a-InGaZnO4 obtained at a quenching rate of 270 K ps⁻¹, O atom (bonded to 2 In and 2 Zn; 3.61 Å from the defect) at interstitial H (charge -1; as a hydroxyl; nearest metals Ga at 2.5 Å, In at 2.7 Å, Zn at 3.0 Å, In at 3.4 Å and In at 3.5 Å); DFT-r2SCAN (remark: such values missed their lab check; a learned potential made the glass; it may ionize in a larger cell; metals trap two of the electrons, and in HSE06 such forms are almost never as stable as charge +1); ¹⁷O quadrupolar coupling constant C_Q: -1.18 MHz; quadrupolar asymmetry: 0.67